Computed values

When hexagonal Mo3Mg2O8 in No. 186 is calculated with r2SCAN, the density is 5.42 g/cm³, the energy above competing phases is -57 meV/atom and the cohesive energy is 5.74 eV/atom. When chalcopyrite copper gallium telluride(110) surface is calculated with RPBE (remark: on (110), C next to Ga, O to Ga and Te), the barrier to splitting gaseous CO2 in RPBE is 2.664 eV and the transition-state energy for splitting CO2 in RPBE is 2.66 eV. We ran r2SCAN on cubic Al16Rh7Zr6 in No. 225 and found that its density is 6.11 g/cm³, its energy above competing phases is -17 meV/atom, its cohesive energy is 5.37 eV/atom and its states at Fermi level is 0.46 per eV per atom. When 4H-SiC in P63mc is calculated with a search for surface states (r2SCAN) (remark: may differ on a face or cut of like energy), the calculated reach of empty surface states into the gap is 0.98 eV, the calculated reach of filled surface states into the gap is 0.36 eV and the calculated part of the gap that surface states fill is 1.34 eV. We ran r2SCAN on the (100) face of orthorhombic rhodium(III) sulfide (Rh2S3) in No. 60 and found that its surface energy is 0.83 J/m2. When hexagonal BaLiAs(10-12) surface in No. 187 is calculated with r2SCAN+rVV10 (remark: may be polar), the surface energy is 0.75 J/m2. We ran r2SCAN on Zr3CuS in Cmcm and found that its density is 6.39 g/cm³, its energy above competing phases is 18 meV/atom, its cohesive energy is 5.59 eV/atom and its states at Fermi level is 0.97 per eV per atom. When tetragonal Al2GeS in No. 122 is calculated with HSE06, the calculated band gap is 1.75 eV. When bismuth substituting for sulfur in tetragonal ordered Cd0.5Zn0.5S in No. 115 is calculated with r2SCAN, against HSE06's band edges, the defect's donor level, below the conduction-band bottom is 1.65 eV, the defect's acceptor level, above the valence-band top is 1.76 eV and the defect's deepest level, from the nearer band edge is 0.89 eV. We ran r2SCAN on LiNi4Zn3 in Pmmm and found that its density is 8.01 g/cm³, its energy above competing phases is 26 meV/atom, its cohesive energy is 3.24 eV/atom and its states at Fermi level is 0.29 per eV per atom. We ran a fit to the RPA's screening (on r2SCAN's bands) on 2H-TaLiS2 and found that its inverse range of the screening is 1.34 Å⁻¹. When orthorhombic InNiMg(133) surface in No. 70 (nonmagnetic calculation) is calculated with r2SCAN, the surface energy is 1.12 J/m2. When tetragonal Ce2SbTe in No. 123 is calculated with r2SCAN+rVV10, the density is 6.60 g/cm³, the energy above competing phases is 0 meV/atom, the cohesive energy is 5.06 eV/atom and the states at Fermi level is 0.62 per eV per atom. We ran RPBE on rhombohedral HfLaN2(10-14) surface in No. 166 and found that its adsorption energy of whole N2 in RPBE is -0.22 eV. We ran r2SCAN+rVV10, averaged at 300 K on monoclinic sodium indium tungstate (NaInW2O8) in No. 13 and found that its mean hole mass is 4.19 mₑ. We ran r2SCAN on the (510) surface of Ru3Ir7 in C2/m and found that its work function is 5.35 eV. We ran HSE06 on CaMg3(CO3)4 in R32 and found that its calculated least direct gap is 7.04 eV. We ran r2SCAN on orthorhombic SnZnSrSe4 in No. 43 and found that its net magnetic moment is 0.00 μB/atom. When tetragonal Cd2OS in No. 122 is calculated with r2SCAN, the shear modulus is 16 GPa and the Young's modulus is 46 GPa. When monoclinic In3CuSr2 in No. 8 is calculated with r2SCAN+rVV10, the density is 5.99 g/cm³, the energy above competing phases is 51 meV/atom, the cohesive energy is 3.11 eV/atom and the states at Fermi level is 0.60 per eV per atom. We ran r2SCAN on cubic AlBe4Pt in No. 216 and found that its density is 7.24 g/cm³, its energy above competing phases is 14 meV/atom, its cohesive energy is 4.55 eV/atom and its states at Fermi level is 0.17 per eV per atom. We ran r2SCAN+rVV10 on orthorhombic NiMg3Y in No. 63 and found that its volume is 21.7 Å³/atom. We ran vdW-DF3-opt2 on KSbCl4 in P2/c and found that its formation energy is -1.43 eV/atom. We ran r2SCAN on monoclinic BiKO2 in No. 15 and found that its density is 6.08 g/cm³, its energy above competing phases is -42 meV/atom and its cohesive energy is 3.70 eV/atom. When cubic SnHfSrBaO6 in No. 216 is calculated with r2SCAN, the net magnetic moment is 0.00 μB/atom. When Sr6ScCr(BO3)6 in R-3 is calculated with HSE06, the volume is 12.0 Å³/atom. When orthorhombic BeCdTe2(010) surface in No. 33 is calculated with r2SCAN+rVV10, the surface energy is 0.41 J/m2. When a carbon interstitial in cubic WTa in No. 227 is calculated with r2SCAN, the volume that one added C atom takes up is 8.4 Å³ and the change of the cell's net moment with one C atom added is 0.00 μB. When hexagonal Sc4GeTe3 in No. 194 is calculated with r2SCAN, the volume is 24.6 Å³/atom. We ran r2SCAN on cubic IrLaSi in No. 198 and found that its density is 9.05 g/cm³, its energy above competing phases is -68 meV/atom, its cohesive energy is 6.34 eV/atom and its states at Fermi level is 0.31 per eV per atom. When tetragonal Bi2ZnSr in No. 139 is calculated with r2SCAN+rVV10, the density is 8.08 g/cm³, the energy above competing phases is 18 meV/atom, the cohesive energy is 2.71 eV/atom and the states at Fermi level is 0.16 per eV per atom. We ran r2SCAN on a neutral O vacancy in SnGeO4 in P21/c and found that its change of the net moment by a vacancy is 0.00 μB.